monoclinic AuLuSe2 (P21/c) by r²SCAN+rVV10 → formation energy per atom -1.24 eV per atom
monoclinic SnNiRbO4 (C2/m) by r2SCAN → formation energy per atom -1.55 eV per atom